Simulation summary

Crystal & Symmetry & Case & Method & Remark & Result \\
\hline
Bi1 Ti1 Zn1 & #139 & (0 0 1) slab, 13.7 Å film & DFT-LDA & doubtful: it includes the strain energy of another functional's geometry & specific surface energy 0.49 J/m2 \\
BaRhPt2Ga4 & R-3m & - & HSE06 hybrid DFT & - & DOS within ~0.4 eV of E$_{F}$ 0.342 states/eV per atom \\
Ca1 Hf1 Mg14 & #123 & neutral Mg vacancy (site 4 of 5), 32-atom cell, from the pure elements & r2SCAN meta-GGA & - & E$_{f}$ 1.46 eV \\
cubic perovskite SrFeO3 & Pm-3m & Sb substituting for Fe, 1 in 7 & r2SCAN meta-GGA & doubtful & energy of substitution -0.57 eV \\
Hg3 Se2 Te2 Zn1 & #160 & - & HISS & - & computed direct band gap 0.157 eV \\
NpSeO5 & P21/m & sheet, 1 layer & HISS & doubtful & computed VBM–CBM gap 4.53 eV \\
Cl1 Co1 F1 & #11 & - & r2SCAN+rVV10 & - & maximum site-projected spin moment 2.632 μ_B \\
S1 Sb2 Te2 & #6 & sheet, 1 layer & DFT-LDA & - & effective mass of electrons 0.13 m_e \\
Br6 Ca2 Pb1 & #162 & (10$\bar{1}$0) slab, 12.6 Å film & DFT-LDA & doubtful: it includes the strain energy of another functional's geometry & specific surface energy 0.43 J/m2 \\
LaAg2Zn & R-3m & neutral Ag-on-Zn antisite, 32-atom cell & HISS & - & DOS within ~0.4 eV of E$_{F}$ 0.535 states/eV per atom \\
Ag4 Pd5 & #139 & neutral Ag vacancy, 27-atom cell & r2SCAN meta-GGA & - & DOS within ~0.4 eV of E$_{F}$ 0.665 states/eV per atom \\
Al1 As3 Ga2 & #146 & neutral As vacancy (site 3 of 4), 48-atom cell & DD-r2SCANH & doubtful & computed max. energy gap near E$_{F}$ 0.918 eV; total magnetic moment per cell 1 μ_B \\
ZnPSeS2 & C2/m & - & PET-OMAD-S+D3(BJ) (machine-learned potential) & - & bulk elastic modulus 43 GPa \\
ZrNb2WN4 & P3m1 & (11-20) surface, 5.9 Å film & optPBE-vdW & - & DOS within ~0.2 eV of E$_{F}$ 0.609 states/eV per atom \\
Pt1 Se6 Sn1 Ti1 & #149 & sheet, 1 layer & PBEsol+DMFT & - & computed VBM–CBM gap 0.30 eV \\
ScPt2Ga7 & Fmmm & Si substituting for Ga (12-fold site), 1 in 21 & rev-vdW-DF2 & - & DOS within ~0.4 eV of E$_{F}$ 0.285 states/eV per atom \\
Ge6 Mo1 Zr2 & #21 & (0 0 1) slab, 6.9 Å film & PBEsol+DMFT & - & maximum PM-phase persistent d-shell moment 0.173 μ_B; instantaneous d-shell moment (maximum over sites) 1.786 μ_B; mass enhancement m*/m 1.037 \\
Ca1 S3 Sn2 & #139 & - & HSE06 hybrid DFT & - & cell length a 4.089 Å; cell parameter along the c axis 17.41 Å; density 4.263 g/cm3; mean nearest-neighbour (NN) spacing 2.848 Å; minimum interatomic distance 2.833 Å \\
Hf1 S3 Se7 Sn4 & #156 & neutral Se vacancy (site 7 of 7), 45-atom cell & HSE06+D3(BJ) & - & computed max. energy gap near E$_{F}$ 0.863 eV; computed HOMO-LUMO gap 0.863 eV \\
Cl1 F3 Sn2 & #198 & - & r2SCAN meta-GGA & - & computed max. energy gap near E$_{F}$ 4.003 eV; computed HOMO-LUMO gap 4.003 eV \\
BaSbAsO6 & P312 & - & HSE06 hybrid DFT & - & computed VBM–CBM gap 5.07 eV \\
In1 Nb15 & #221 & - & SOGGA & - & DOS within ~0.4 eV of E$_{F}$ 1.133 states/eV per atom \\
RhAl3 & P42/mnm & Ge substituting for Al (2-fold site), 1 in 24 & GGA-PBEsol & doubtful & energy of substitution 0.76 eV \\
Bi1 In4 P3 & #74 & - & BLYP & doubtful: it includes the strain energy of another functional's geometry & mixing energy relative to InBi and InP in the P42/mnm structure 55.41 meV atom⁻¹ \\